Calculated properties

Q: What does CCSD(T)//ωB97X-D3(BJ) give for electron-impact polar dissociation of CaCl gas to Cl⁻ + Ca⁺ (remark: not checked against measurements)?
A: The minimum energy thermochemically required for the reaction at 0 K is 6.68 eV.

Q: What does CCSD(T)//ωB97X-D3(BJ) give for the gas-phase dissociative electron attachment e⁻ + GaMe(vinyl) → Ga(vinyl)⁻ + CH3 (remark: not checked against measurements)?
A: The minimum energy thermochemically required for the reaction at 0 K is 1.29 eV.

Q: What does CCSD(T)//ωB97X-D3(BJ) give for the gas-phase dissociative electron attachment e⁻ + ZnCl(OEt) → Zn(OEt)⁻ + Cl (remark: not checked against measurements)?
A: The minimum energy thermochemically required for the reaction at 0 K is 2.84 eV.

Task: estimate the PBE0-D3(BJ)//ωB97X-D3(BJ) result for the dissociative (e,2e) reaction of gas-phase CH₃OO leading to neutral OCH₃ and the O⁺ ion (parent molecule: methylperoxyl radical) (remark: not checked against measurements).
Answer: minimum energy thermochemically required for the reaction at 0 K 16.43 eV

Q: What does r2SCAN-D4//ωB97X-D3(BJ) give for HfHF⁺ formation from gas-phase HfHF₂ (e⁻ + HfHF₂ → HfHF⁺ + F + 2e⁻) (remark: not checked against measurements)?
A: The minimum energy thermochemically required for the reaction at 0 K is 14.28 eV.

Task: estimate the B2GP-PLYP-D3(BJ)//ωB97X-D3(BJ) result for the gas-phase dissociative ionization e⁻ + Al(iPr)Cl2 → Al(iPr)Cl⁺ + Cl + 2 e⁻ (remark: not checked against measurements).
Answer: minimum energy thermochemically required for the reaction at 0 K 11.73 eV

Task: estimate the ωB97M-V//ωB97X-D3(BJ) result for the gas-phase dissociative ionization e⁻ + Rh(dmae) → Rh⁺ + dmae + 2 e⁻ (dmae: 2-dimethylaminoethoxo) (remark: not checked against measurements; a ground state's spin is unsure; spin-contaminated; an atom's spin-orbit lowering may be too small).
Answer: minimum energy thermochemically required for the reaction at 0 K 10.52 eV

Q: What does r2SCAN-D4//ωB97X-D3(BJ) give for the gas-phase ion-pair formation e⁻ + ZnMeEt → ZnEt⁺ + CH3⁻ + e⁻ (remark: not checked against measurements)?
A: The minimum energy thermochemically required for the reaction at 0 K is 10.08 eV.

Task: estimate the r2SCAN-D4//ωB97X-D3(BJ) result for electron-impact polar dissociation of SrO gas to O⁻ + Sr⁺ (remark: not checked against measurements).
Answer: minimum energy thermochemically required for the reaction at 0 K 8.72 eV

Task: estimate the B2GP-PLYP-D3(BJ)//ωB97X-D3(BJ) result for the gas-phase ion-pair formation e⁻ + ZnH(vinyl) → ZnH⁺ + C2H3⁻ + e⁻ (remark: not checked against measurements).
Answer: minimum energy thermochemically required for the reaction at 0 K 10.72 eV

Q: What does CCSD(T)//ωB97X-D3(BJ) give for CoI⁺ formation from gas-phase CoI₂ (e⁻ + CoI₂ → CoI⁺ + I + 2e⁻) (remark: not checked against measurements; includes a large, rough spin-orbit shift)?
A: The minimum energy thermochemically required for the reaction at 0 K is 11.25 eV.

Q: What does B2GP-PLYP-D3(BJ)//ωB97X-D3(BJ) give for the gas-phase dissociative electron attachment e⁻ + MoCl4(OMe) → MoCl3(OMe)⁻ + Cl (remark: not checked against measurements)?
A: The minimum energy thermochemically required for the reaction at 0 K is 0.29 eV.